DFT results

HfTi2ZrO8 in Pmm2, under +3.6% shear between [010] and [001]
functional: PBEsol
hole mass (harmonic mean over directions): 1.716 m_e
energy relative to the unstrained cell: 1.442 meV/atom
shear stress: 1.038 GPa

CdSnGe2O7 in C2
functional: r2SCAN
hole mass (harmonic mean over directions): 2.331 m_e

Pb6SSe2Te3 in C2, +0.8% biaxial strain in the (100) plane
functional: PBE
hole mass (harmonic mean over directions): 0.158 m_e
energy relative to the unstrained cell: 0.532 meV/atom
mean in-plane stress, positive in tension: 0.340 GPa

Cs2O in R-3m, under +4.5% shear between [0001] and [1-100]
functional: PBE+D3
remark: doubtful
hole mass (harmonic mean over directions): 1.998 m_e

Pb3Hf2SnO9 in Pm
functional: rSCAN
hole mass (harmonic mean over directions): 0.761 m_e

GaAlO3 in Cm, biaxially strained by -3% in the (010) plane
functional: PBE
remark: doubtful
hole mass (harmonic mean over directions): 0.996 m_e

LaCuTi2O6 in P4/mmm
functional: revPBE
remark: doubtful
hole mass (harmonic mean over directions): 3.972 m_e

HfZrO4 in P21/m, -0.5% biaxial strain in the (010) plane
functional: WC
remark: doubtful: the differences between the cells may be largely numerical noise or rounding
hole mass (harmonic mean over directions): 1.201 m_e

HfSO5 in Pnma
functional: r2SCAN
remark: doubtful
hole mass (harmonic mean over directions): 1.639 m_e

CsCrP2Se7 in C2
functional: PBEsol
hole mass (harmonic mean over directions): 3.741 m_e
largest spin moment on one atom: 3.281 μB

K2NaAlF6 in Fm-3m, +2% biaxial strain in the (111) plane, other dimensions held
functional: PBE+D3(BJ)
remark: doubtful
hole mass (harmonic mean over directions): 3.966 m_e

PbCdBr4, sheet
functional: GLLB-SC
hole mass (harmonic mean over directions): 1.214 m_e

Ge2SSe in Pmn21
functional: revTPSS
hole mass (harmonic mean over directions): 0.358 m_e

Cs2FBr in Fm-3m
functional: RPBE
remark: doubtful
hole mass (harmonic mean over directions): 2.477 m_e

ScCu2GaO4 in P-3m1, at 12 GPa
functional: PBEsol
remark: doubtful
hole mass (harmonic mean over directions): 0.887 m_e

WSeTe, 2D slab, uniaxial strain ε_yy = +2%, y in-plane and ⊥ shortest lattice vector
functional: PBEsol
hole mass (harmonic mean over directions): 0.428 m_e
energy relative to the unstrained cell: 4.075 meV/atom
uniaxial stress, positive in tension: 2.053 N/m

In2Ga2AlP5 in R3m, at 1 GPa
functional: PBE+D3(BJ)
hole mass (harmonic mean over directions): 0.223 m_e

Na2O in Pnma
functional: PBE+D3(BJ)
remark: doubtful
hole mass (harmonic mean over directions): 1.054 m_e

La3YO6 in P3m1
functional: PBE
remark: doubtful
hole mass (harmonic mean over directions): 2.371 m_e

Cd4Si3GeN8 in P1
functional: LAK
hole mass (harmonic mean over directions): 1.104 m_e

Ga2PAs in Cm
functional: GLLB-SC
hole mass (harmonic mean over directions): 0.224 m_e

Pb3Hg2Se5 in C2/m
functional: vdW-DF-cx
remark: doubtful: the gap is so narrow that the bands may be inverted
hole mass (harmonic mean over directions): 0.458 m_e

SnSiGe2O8 in P2/m, under +3.38% shear between [001] and [010]
functional: PBE
hole mass (harmonic mean over directions): 1.483 m_e
energy relative to the unstrained cell: 4.469 meV/atom
shear stress: 4.241 GPa

LuAg2GaO4 in P-1, P-1 configuration
functional: PBE
hole mass (harmonic mean over directions): 1.384 m_e
energy relative to the C2/m order: -11.11 meV/atom